| formula | symmetry | case | method | remark | result | lab value |
|---|---|---|---|---|---|---|
| CdMnOS | Pmmn | AFM ↑↑↓↓ | DFT (r2SCAN) | - | density of states within about 0.4 eV of the Fermi level 0.321 states/eV per atom; largest spin moment on one atom 3.747 μB; energy relative to the parallel start 57.58 meV per Mn atom | - |
| Fe2Ni3Ge | P-3m1 | pressure: 4.5 GPa | DFT (r2SCAN) | - | density of states within about 0.4 eV of the Fermi level 0.672 states/eV per atom; spin polarisation near the Fermi level -48.21 %; largest spin moment on one atom 2.922 μB | - |
| TiVPb2S8 | P-3m1 | - | DFT-LDA | - | density of states within about 0.4 eV of the Fermi level 0.425 states/eV per atom; spin polarisation near the Fermi level 44.20 %; largest spin moment on one atom 1.133 μB | - |
| YIrAgAl5 | C2/m | -1% uniaxial strain along [010] | DFT (r2SCAN) | - | density of states within about 0.4 eV of the Fermi level 0.311 states/eV per atom; energy relative to the unstrained cell 0.688 meV/atom; uniaxial stress, positive in tension -1.335 GPa | - |
| Ir8Ni3 | C2/m | pressure: 7.5 GPa | DFT (r2SCAN) | - | density of states within about 0.4 eV of the Fermi level 1.114 states/eV per atom | - |
| ordered Ti0.8Zr0.2Se2 | P-3m1 | - | optB88-vdW | - | density of states within about 0.4 eV of the Fermi level 0.365 states/eV per atom | - |
| BaPdRhGe2 | F222 | - | optPBE-vdW | - | density of states within about 0.4 eV of the Fermi level 0.565 states/eV per atom | - |
| Ta2Ag9Ni | P4/mmm | - | r2SCAN+rVV10 | - | density of states within about 0.4 eV of the Fermi level 0.781 states/eV per atom; spin polarisation near the Fermi level 14.52 %; largest spin moment on one atom 1.395 μB | - |
| Nb3Si5C8 | P3m1 | - | WC | - | density of states within about 0.4 eV of the Fermi level 0.349 states/eV per atom | - |
| Cu6MnO8 | Fm-3m | - | DFT (PBEsol) | - | density of states within about 0.4 eV of the Fermi level 0.605 states/eV per atom; spin polarisation near the Fermi level -0.39 %; largest spin moment on one atom 2.347 μB | - |
| AgSb2F12 | P-1 | -1.6% biaxial strain parallel to (001) | r2SCAN+D3(BJ) | doubtful: the average over energy may be far from the value at the Fermi level itself, and can even change the other way | density of states within about 0.4 eV of the Fermi level 0.211 states/eV per atom | - |
| Ni5Cu4Ge2Sb | P3m1 | - | hybrid DFT (HSE06) | - | density of states within about 0.4 eV of the Fermi level 0.311 states/eV per atom | - |
| NbW2MoS8 | P3m1 | -1.2% [1-100] uniaxial strain | GFN1-xTB (tight binding) | doubtful: it relaxed to a cell whose proportions differ from the given one's by over 8% | density of states within about 0.4 eV of the Fermi level 0.265 states/eV per atom; energy relative to the unstrained cell 1.163 meV/atom; uniaxial stress, positive in tension -1.942 GPa | - |
| LaCoNiGa5 | C2/c | - | hybrid DFT (HSE06) | - | density of states within about 0.4 eV of the Fermi level 0.298 states/eV per atom | - |
| MnN | I4/mmm | - | WC | - | density of states within about 0.4 eV of the Fermi level 0.552 states/eV per atom; largest spin moment on one atom 2.820 μB | MnN (θ, tetragonally distorted rocksalt, I4/mmm): ordered moment 3.3 μB (for Mn, 298 K, neutron powder diffraction) |
| HfNbS4 | P-3m1 | +2.4% uniaxial strain along [1-100], other dimensions held | r2SCAN+rVV10 | - | density of states within about 0.4 eV of the Fermi level 0.355 states/eV per atom; energy relative to the unstrained cell 5.666 meV/atom; uniaxial stress, positive in tension 3.578 GPa | - |